Calculated properties

MACE-MPA-0 (machine-learned potential) predicts that Al1 S1 Se1 Sn1 (space group #46) has a polycrystalline transverse sound velocity of 2.166 km s⁻¹ and a θD from elastic constants of 244.6 K.